DFT results

We ran DFT (r2SCAN) on Sc2AlF9 (P-3m1) and found that its electron Fröhlich coupling constant is 11.2, its Fröhlich electron-phonon coupling parameter for holes is 10.0 and its ⟨ħω_LO⟩ is 69 meV. We ran DFT (r2SCAN) on CuPtWO6 (Pc) (temp. 300 K) and found that its lattice thermal conductivity (kL) is 8.0 W/(m K), its phonon thermal conductivity of the isotopically pure crystal is 8.1 W/(m K), its lattice thermal conductivity of a polycrystal with 100 nm grains is 5.1 W/(m K), its phonon thermal diffusivity Dph is 2.8 mm²/s, its isochoric volumetric heat capacity is 2.83 MJ/(m³ K) and its heat-capacity-weighted mean anharmonic linewidth relative to frequency (%) is 1.4. We ran r2SCAN+rVV10 and r2SCAN on ordered SnSe0.25S0.75 (Pm) and found that its C44 is 24.3 GPa, its C55 is 23.7 GPa, its C66 is 37.1 GPa, its C15 is 0.7 GPa, its C25 is 0.4 GPa and its C35 is 0.5 GPa. We ran r2SCAN+U on BaBi3Fe3TiO12 (R3) (remark: without LO-TO splitting) and found that its maximum zone-center phonon frequency (no LO-TO splitting) is 758 cm^-1. We ran DFT (r2SCAN) on Sr5Cr2N6 (C2/c) (at 600 K) and found that its 50% quantile of the κL-weighted phonon frequency distribution for a 100 nm grain size is 72 cm^-1 and its 90% quantile of the κL-weighted phonon frequency distribution for a 100 nm grain size is 302 cm^-1. We ran r2SCAN and r2SCAN+rVV10 on 1T-PtS2 (P-3m1) and found that its optical dielectric constant is 14.9, its lattice contribution to the static dielectric constant is 1.28, its index of refraction (n) is 3.86, its birefringence magnitude is 1.036, its reflectance R (hν < Eg) is 0.346 and its electronic part of the polarisability (αel) is 11.0 Å³ per formula unit. When C6H3CsN2O6 (P-1) is calculated with r2SCAN with spin–orbit coupling (remark: The holes are so heavy that they may hop rather than move in bands, which the calculation assumes), the intrinsic thermopower at 900 K is -262 μV K⁻¹. We ran HSE06 with spin–orbit coupling on n-type conduction in BaYCuSe3 (Cmcm) and found that its Seebeck coefficient at 900 K and a carrier concentration of 1e+18 cm⁻³ is -562 μV K⁻¹, its Seebeck coefficient at 900 K and a carrier concentration of 1e+19 cm⁻³ is -365 μV K⁻¹ and its Seebeck coefficient at 900 K and a carrier concentration of 1e+20 cm⁻³ is -179 μV K⁻¹. We ran r2SCAN and HSE06 on CaFeOS (P63mc) and found that its wavenumber of the highest-lying longitudinal polar phonon is 684 cm^-1. When Ba4Cu2O7 (P21/c) (temp. 600 K) is calculated with DFT (r2SCAN), the 50% quantile of the κL-weighted phonon frequency distribution for a 100 nm grain size is 52 cm^-1 and the 90% quantile of the κL-weighted phonon frequency distribution for a 100 nm grain size is 124 cm^-1. When hole carriers in CuScAs2O7 (C2) is calculated with HSE06 with spin–orbit coupling, the maximum power factor per unit relaxation time (PF/τ) at 300 K is 13 ×10¹⁰ W/(m K² s), the maximum power factor per unit relaxation time (PF/τ) at 600 K is 14 ×10¹⁰ W/(m K² s) and the maximum power factor per unit relaxation time (PF/τ) at 900 K is 12 ×10¹⁰ W/(m K² s). We ran DFT (r2SCAN) on Cu2MgSnSe4 (P-42m) and found that its E_form is -0.61 eV atom⁻¹. We ran DFT (r2SCAN) on InSe2O5F (C2221) and found that its √⟨u²⟩ per Cartesian component for In at 0 K is 0.037 Å, its √⟨u²⟩ per Cartesian component for Se at 0 K is 0.041 Å, its √⟨u²⟩ per Cartesian component for O at 0 K is 0.066 Å and its √⟨u²⟩ per Cartesian component for F at 0 K is 0.068 Å. When Lu(OH)2Cl (P21/m) is calculated with r2SCAN+rVV10, the square root of the a-axis mean-square displacement of H at 298 K is 0.163 Å, the rms displacement of H along the b axis at 298 K is 0.181 Å, the u_rms of H along c at 298 K is 0.123 Å, the square root of the a-axis mean-square displacement of Cl at 298 K is 0.111 Å, the rms displacement of Cl along the b axis at 298 K is 0.097 Å and the u_rms of Cl along c at 298 K is 0.094 Å. We ran DFT (r2SCAN) on zinc selenite (ZnSeO3) (Pbca) (temp. 600 K) and found that its 50% quantile of the κL-weighted phonon frequency distribution for a 100 nm grain size is 48 cm^-1 and its 90% quantile of the κL-weighted phonon frequency distribution for a 100 nm grain size is 137 cm^-1. We ran r2SCAN+rVV10 on Cs2Rb2ZnBi2 (R-3m) (remark: without LO-TO splitting) and found that its maximum zone-center phonon frequency (no LO-TO splitting) is 258 cm^-1.